crystal & space group & system & functional & remark & result \\
\hline
Ag₂Au₆InSb & C2 & - & PET-OMat-S (machine-learned potential) & - & bulk modulus 99 GPa \\
Au₂Cu (001) surface & I4/mmm & 21.9 Å thick film & DFT-HSE06 & doubtful: it includes the strain energy of another functional's geometry & surface energy 0.78 J/m² \\
La₈PtPd₅ & I4̄ & neutral lanthanum vacancy (VLa) (next to 2 Pd and 1 Pt), 28-atom cell, chemical potentials of the pure elements & r2SCAN+SOC & doubtful: it includes the strain energy of another functional's geometry & formation energy 1.88 eV \\
BeCdSe2 & Pmn21 & (100) surface, 5.8 Å film & r2SCAN+SOC & doubtful: it includes the strain energy of another functional's geometry & surface energy 0.39 J/m² \\
CsKAcBiTe₄ & P2/m & - & DFT-PBEsol & - & formation energy -0.99 eV per atom \\
RbTe & P-62m & P substituting for Te (site 2 of 2), 1 in 18 & DSH & doubtful: the cells may differ in a second way, such as a distortion that only some of them made, so their differences needn't come from the stated change & calculated widest gap near the Fermi level 0.503 eV; calculated gap between filled and empty levels 0.503 eV; net spin moment of the cell 1 μB; largest spin moment on one atom 0.304 μB \\
Ni₃Si₄ & C2/m & - & DFT-PBEsol & - & reflectance at 589 nm 51.29 %; refractive index at 589 nm 3.663; extinction coefficient at 589 nm 2.887; refractive index at 193 nm 1.509; extinction coefficient at 193 nm 2.612 \\
Co₅Pt₃Pd₂ & P4/mmm & - & WC & - & density of states within about 0.4 eV of the Fermi level 1.189 states/eV per atom; spin polarisation near the Fermi level -61.92 %; largest spin moment on one atom 1.912 μB \\
CoPdP (100) surface & P4/nmm & 8.9 Å thick film & r2SCAN+rVV10 & - & work function 4.95 eV \\
TiTa₂C₂ & C2/c & boron-on-carbon substitution (BC), site fraction 1/12 & MACE-MPA-0 (machine-learned potential) & - & substitution energy 0.78 eV \\
UOSe & P4/nmm & (100) surface, 3.8 Å film & DFT-PBEsol & - & largest spin moment on one atom 1.622 μB \\
IrRh2Al3 & P4/mmm & neutral Ir vacancy, 24-atom cell & DFT-r2SCAN & - & density of states within about 0.4 eV of the Fermi level 0.285 states/eV per atom \\
ZrCoZn (101̄0) surface & P6̄2m & 17.6 Å thick film & DFT-r2SCAN & - & work function 3.72 eV \\
alpha-UO3 & P-3m1 & (10-10) surface, 9.8 Å film & r2SCAN+D3(BJ) & - & electron affinity 5.77 eV \\
SrMg₆Ge₂ & P4/mmm & bismuth-on-germanium substitution (BiGe), site fraction 1/8 & DFT-r2SCAN & - & density of states within about 0.4 eV of the Fermi level 0.310 states/eV per atom \\
Fe4Ir & I4/m & - & DFT-PBEsol & without LO-TO splitting & highest zone-center phonon frequency 298 cm⁻¹ \\
TiSnS3Se & Pm & sheet, 1 layer & HSE06+D3 & doubtful & ionization potential 6.47 eV \\
GaAl₂PSb₂ (010) surface & Cm & 8.4 Å thick film & DFT-r2SCAN & - & electron affinity 4.07 eV \\
Cu3Au-type Pt₃In & - & - & vdW-DF2 & - & density of states within about 0.4 eV of the Fermi level 0.814 states/eV per atom \\
BaMg₃ (0001) surface & P6₃/mmc & 8.0 Å thick film & DFT-PBEsol & - & work function 2.64 eV \\
211 MAX phase Nb₂AlC & - & germanium-on-carbon substitution (GeC), site fraction 1/8 & DFT-PBEsol & - & substitution energy 4.28 eV \\
Mg3BN3 & P63/mmc & Se substituting for B, 12.5% Se & DFT-HSE06 & - & calculated gap between filled and empty levels 1.473 eV; net spin moment of the cell 1 μB; largest spin moment on one atom 0.184 μB \\
Ba2Cu4SnGe3 & P-4m2 & neutral Cu-on-Ge antisite (4-fold site), 30-atom cell & DFT-r2SCAN & - & mean outward shift of the defect site's first shell of neighbours 0.086 Å; largest shift of a host atom 0.125 Å \\
Zr4ZnInC2 & P-6m2 & (11-20) surface, 6.6 Å film & DFT-r2SCAN & - & surface energy 1.83 J/m² \\